## zinc blende indium(III) phosphide, carbon–sulfur complex (CP–SP), charge state 0, Cs symmetry
r²SCAN results
C–In separation averaged over 4 neighbours of the defect's carbon atom (64-site supercell, single-k-point sampling): 2.228 Å
total spin moment m_spin: 0 μ_B